Calculated properties

PET-OMat-S (machine-learned potential) run on trigonal Ba₃HfMn₂O₉ [P-3m1, no. 164], +1.5% shear strain between [0001] and [11-20] finished: energy relative to the unstrained cell = 0.856 meV/atom, shear stress = 1.371 GPa
GFN1-xTB (tight binding) run on orthorhombic Ga₅AlP₂As₄ [Pmm2, no. 25], +5.4% shear strain between [010] and [001] finished: energy relative to the unstrained cell = 8.146 meV/atom, shear stress = 2.180 GPa
PET-MAD-S 1.6 (machine-learned potential) run on TaV2C2 [R-3m], +0.8% biaxial strain in the (11-20) plane finished: energy relative to the unstrained cell = 2.426 meV/atom, mean in-plane stress, positive in tension = 4.260 GPa
PET-MAD-S 1.6 (machine-learned potential) run on hexagonal CaAuBi [P6₃mc, no. 186], +1.5% biaxial strain in the (0001) plane finished: energy relative to the unstrained cell = 4.492 meV/atom, mean in-plane stress, positive in tension = 1.787 GPa
r2SCAN run on rhombohedral InGaZnO₄ [R3m, no. 160], +1.5% biaxial strain in the (10-10) plane finished: energy relative to the unstrained cell = 3.882 meV/atom, mean in-plane stress, positive in tension = 3.652 GPa
PET-OMAD-S (machine-learned potential) run on rhombohedral Ni₂CuSn₄ [R-3m, no. 166], -1% biaxial strain in the (0001) plane finished: energy relative to the unstrained cell = 1.808 meV/atom, mean in-plane stress, positive in tension = -1.602 GPa
SevenNet-0 (machine-learned potential) run on orthorhombic InAl₂As₃ [Imm2, no. 44], +2% uniaxial strain along [001], other dimensions held finished: energy relative to the unstrained cell = 2.589 meV/atom, uniaxial stress, positive in tension = 1.625 GPa
r2SCAN run on Cs2U2O7 [C2/m], +0.75% biaxial strain in the (001) plane finished: energy relative to the unstrained cell = 1.248 meV/atom, mean in-plane stress, positive in tension = 1.363 GPa
EAM (force field) run on orthorhombic Fe₃CoPt₂Ni₂ [Pmmm, no. 47], +1.5% uniaxial strain along [100], other dimensions held finished: energy relative to the unstrained cell = 1.766 meV/atom, uniaxial stress, positive in tension = 3.172 GPa
SevenNet-l3i5 (machine-learned potential) run on orthorhombic Nb₅Cr [Cmmm, no. 65], +1% biaxial strain in the (001) plane finished: energy relative to the unstrained cell = 1.703 meV/atom, mean in-plane stress, positive in tension = 1.571 GPa
SevenNet-0 (machine-learned potential) run on tetragonal MgZnSiAl₂ [I4mm, no. 107], +3% uniaxial strain along [110], other dimensions held finished: energy relative to the unstrained cell = 4.391 meV/atom, uniaxial stress, positive in tension = 2.522 GPa
LDA run on In7GaSb8 [P-4m2], -1.6% uniaxial strain along [110] finished: energy relative to the unstrained cell = 0.961 meV/atom, uniaxial stress, positive in tension = -0.617 GPa
AM05 run on SrAg3Al2 [P6/mmm], -3% uniaxial strain along [0001] (remark: doubtful) finished: energy relative to the unstrained cell = 5.097 meV/atom
MACE-MPA-0 (machine-learned potential) run on cubic Nb₆MnMg [Pm-3, no. 200], -2.4% uniaxial strain along [111], other dimensions held finished: energy relative to the unstrained cell = 6.020 meV/atom, uniaxial stress, positive in tension = -4.495 GPa
PET-OMat-S (machine-learned potential) run on hexagonal NaNbS₂ [P-6m2, no. 187], -3% biaxial strain in the (0001) plane finished: energy relative to the unstrained cell = 19.63 meV/atom, mean in-plane stress, positive in tension = -5.919 GPa
r2SCAN run on orthorhombic Ba₂WO₅ [Pnma, no. 62], +1.5% biaxial strain in the (001) plane, other dimensions held finished: energy relative to the unstrained cell = 3.521 meV/atom, mean in-plane stress, positive in tension = 2.752 GPa
PET-OMat-S (machine-learned potential) run on rhombohedral ordered Ba₀.₈Ca₀.₂Te [R-3m, no. 166], -1.5% biaxial strain in the (0001) plane finished: energy relative to the unstrained cell = 2.791 meV/atom, mean in-plane stress, positive in tension = -0.729 GPa
r2SCAN run on monoclinic Mg₃P₂ [C2/m, no. 12], -2.4% biaxial strain in the (001) plane finished: energy relative to the unstrained cell = 10.26 meV/atom, mean in-plane stress, positive in tension = -3.553 GPa
GFN1-xTB (tight binding) run on rhombohedral Pb₇Se₃Te₄ [R-3m, no. 166], +1.6% uniaxial strain along [0001], other dimensions held finished: energy relative to the unstrained cell = 2.664 meV/atom, uniaxial stress, positive in tension = 1.873 GPa
rev-vdW-DF2 run on monoclinic TiPt₂S₂Se₄ [Cm, no. 8], +1.5% shear strain between [100] and [010] finished: energy relative to the unstrained cell = 0.637 meV/atom, shear stress = 0.661 GPa
LDA run on BaSrAgBi [F-43m], +1% biaxial strain in the (111) plane finished: energy relative to the unstrained cell = 1.262 meV/atom, mean in-plane stress, positive in tension = 0.668 GPa
SevenNet-0 (machine-learned potential) run on monoclinic Y₄Co₂Sn₅ [C2/m, no. 12], -0.5% biaxial strain in the (010) plane finished: energy relative to the unstrained cell = 0.305 meV/atom, mean in-plane stress, positive in tension = -0.399 GPa
r2SCAN run on chalcopyrite CdGeP₂ [I-42d, no. 122], +3% biaxial strain in the (001) plane finished: energy relative to the unstrained cell = 11.36 meV/atom, mean in-plane stress, positive in tension = 2.639 GPa
MACE-MPA-0 (machine-learned potential) run on tetragonal Hf₈NiGe₃ [P422, no. 89], +1.5% shear strain between [100] and [001] finished: energy relative to the unstrained cell = 1.047 meV/atom, shear stress = 1.169 GPa
PBEsol run on trigonal PbHg₃SSe₃ [P3m1, no. 156], -4.5% biaxial strain in the (0001) plane finished: energy relative to the unstrained cell = 27.84 meV/atom, mean in-plane stress, positive in tension = -3.352 GPa
CHGNet 0.3.0 (machine-learned potential) run on HfAg [P4/nmm], +1.5% shear strain between [100] and [001] finished: energy relative to the unstrained cell = 0.598 meV/atom, shear stress = 0.638 GPa
PBEsol run on YCuSnS3 [P21/m], +3% biaxial strain in the (001) plane, other dimensions held finished: energy relative to the unstrained cell = 11.29 meV/atom, mean in-plane stress, positive in tension = 2.726 GPa
PET-OMat-S (machine-learned potential) run on tetragonal Fe₇Sn [I4/mmm, no. 139], -3% uniaxial strain along [001], other dimensions held finished: energy relative to the unstrained cell = 5.523 meV/atom, uniaxial stress, positive in tension = -4.802 GPa
MACE-MPA-0 (machine-learned potential) run on 4H-SiC [P6₃mc, no. 186], +2.4% shear strain between [1-100] and [0001] finished: energy relative to the unstrained cell = 2.569 meV/atom, shear stress = 3.244 GPa
HSE12 run on Hg2PoTe [P4/mmm], +3% uniaxial strain along [110] (remark: doubtful) finished: energy relative to the unstrained cell = 6.036 meV/atom
rigid-ion Morse (force field) run on monoclinic Mg₂SnO₄ [C2/m, no. 12], +0.75% uniaxial strain along [100] finished: energy relative to the unstrained cell = 0.304 meV/atom, uniaxial stress, positive in tension = 1.117 GPa
HSE06 run on trigonal Ge₆SSe₃Te₂ [P3m1, no. 156], +3% biaxial strain in the (0001) plane, other dimensions held (remark: doubtful: two programs disagree under PBEsol) finished: energy relative to the unstrained cell = 15.66 meV/atom